First-principles data

| formula | symmetry | theory | result |
|---|---|---|---|
| YMg2Cd | F-43m | r2SCAN | ρ(300 K) for 8 nm × 8 nm wire from r2SCAN 27.6 uOhm cm |
| Rh6PbAs4 | P-6m2 | PBE | mean atomic volume 16.1 Å^3/atom |
| NaBiTe2 | R-3m | r2SCAN+rVV10 | frequency of the lowest-lying optical mode 65 cm^-1; highest optical phonon frequency for q → 0 including the nonanalytic term 177 cm^-1; vibrational frequency of sodium moving in phase with its own copies 129 cm^-1 |
| Li2Ge2Te3 | Cm | r2SCAN | formation energy per atom -0.46 eV atom⁻¹ |
| BaAg2Te2 | Pnma | r2SCAN | mean atomic volume 30.4 Å^3/atom |
| LaCoSiH | P4/nmm | r2SCAN | mean atomic volume 15.8 Å^3/atom |
| scheelite ZrGeO4 | - | r2SCAN, of the electrons alone, at long wavelengths | n 2.129; birefringence Δn 0.057 |
| Ca2Cu3O5 | Cmmm | rev-vdW-DF2 | net magnetic moment μ 0.00 μB per atom |